hybrid DFT (HSE06) run on N vacancy near the interface of a SiO2 layer on top of Si3N4, 1.8 Å into the amorphous Si3N4 from interface 1 (remark: one site in one model; the defect moves or rebonds away from this site; this method missed its lab check) finished: transition level above valence band of amorphous Si3N4 (+1/-1) = 2.40 eV